rock-salt RbBr in Fm-3m / an optimally tuned hybrid (PBE-based) / tuned fraction of short-range exact exchange: 53.3 % / position variance ⟨r²⟩ − ⟨r⟩² of the tuning Wannier function: 1.92 Å²
Ho3Pt2Si3 in No. 63 / PBE (remark: 4f levels left out) / computed energy band gap: 0.0 eV
Na2Mn2BiAs in P4mm / r2SCAN+rVV10 / mass per unit volume: 5.33 g cm⁻³ / energy above the convex hull of competing phases: 23 meV/atom / cohesive energy E_c: 2.95 eV per atom
SrMoO4 in No. 141 / r2SCAN / enthalpy of formation: -2.7 eV per atom; vs experiment: SrMoO4 (I41/a): formation enthalpy = -370 kcal/mol (298 K)
Zn3Sn2ON4 in Cc / r2SCAN / enthalpy of formation: -0.4 eV per atom
RbNa2Zn3As3 in No. 129 / r2SCAN / mass per unit volume: 4.58 g cm⁻³ / energy above the convex hull of competing phases: 24 meV/atom / cohesive energy E_c: 2.30 eV per atom
KBaVS4 in P21/m / PBE / enthalpy of formation: -1.4 eV per atom
CsRbPaF7 in P2/c / r2SCAN+rVV10 / enthalpy of formation: -3.8 eV per atom
KPt4P in C2/m / r2SCAN / mass per unit volume: 11.59 g cm⁻³ / energy above the convex hull of competing phases: 35 meV/atom / cohesive energy E_c: 4.84 eV per atom / electronic density of states at the Fermi level N(E_F): 0.42 per eV per atom
CaZrF6 in No. 63 / HSE06 / enthalpy of formation: -4.0 eV per atom
MnCoB in No. 189 / r2SCAN / enthalpy of formation: -0.4 eV per atom
NdMnRhGe2 in I-4m2 / r2SCAN (remark: 4f moments left out) / net magnetic moment μ: 0.0 μ_B/atom
Rb2CrBr2Cl2 in Cmce / r2SCAN+U / shear modulus: 9 GPa / Young's modulus E: 22 GPa
Rh2GeSi in No. 11 / r2SCAN / shear modulus: 81 GPa / Young's modulus E: 213 GPa
CsMnBr3 in P63/mmc / PBE / computed energy band gap: 2.2 eV
YScB4 in No. 191 / r2SCAN / net magnetic moment μ: 0.0 μ_B/atom
Ba(OH)2·H2O in No. 6 / HSE06 / computed energy band gap: 6.6 eV
YPtAs in No. 194 / r2SCAN+rVV10 / net magnetic moment μ: 0.0 μ_B/atom
Ba2SnAs2Se6 in No. 147 / HSE06 / computed energy band gap: 1.7 eV
CaLuAlO4 in Aem2 / r2SCAN / atomic volume: 11 Å³ per atom
KSnSb in No. 186 / HSE06 / computed lowest direct bandgap: 0.72 eV
CuAlTe2 in No. 122 / PBE / enthalpy of formation: -0.3 eV per atom
HgCl in No. 33 / r2SCAN+rVV10 / net magnetic moment μ: 0.0 μ_B/atom
Gd6PdAl2 in Immm / r2SCAN / computed energy band gap: 0.0 eV